crystal & space group & case & theory & remark & result \\
\hline
orthorhombic Ge4 Hf1 Ta1 Zr2 & Pmmm, orthorhombic & +1% biaxial strain in the (010) plane & PBE & - & DOS near EF (about ±0.2 eV) 0.471 states/eV per atom; elastic strain energy 3.356 meV/atom; mean biaxial stress (tension positive) 2.954 GPa \\
trigonal Ge1 Se1 Sn2 Te2 & P-3m1, trigonal & -1.5% biaxial strain in the (10-10) plane, other dimensions held & PBE & - & mean nearest-neighbor separation 2.988 Å; shortest bond length from Sn to its first coordination sphere 2.994 Å; longest center-to-vertex distance in the Sn coordination polyhedron 3.152 Å \\
eta-Cu2In & P6_3/mmc, hexagonal & - & PBE & - & DOS near EF (about ±0.2 eV) 0.194 states/eV per atom \\
monoclinic ordered Na0.5Li0.5AlO2 & C2/m, monoclinic & +3.6% shear strain between [001] and [010] & r²SCAN & - & calculated energy gap 6.47 eV \\
Cl1 In1 & - & freestanding sheet & PBE & - & average electron effective mass 0.35 m_e \\
rhombohedral ordered ZnSn0.5Si0.5O3 & R3, rhombohedral & - & PBEsol & - & average electron effective mass 0.23 m_e \\
trigonal ordered Sc2Ga0.5Al0.5As3 & P3m1, trigonal & - & MACE-MPA-0 (machine-learned potential) & without LO-TO splitting & highest phonon wavenumber at q = 0 (without LO–TO splitting) 316 1/cm \\
tetragonal Mg1 O2 Sn1 & P4mm, tetragonal & - & LDA & - & volume 16.6 A^3/atom \\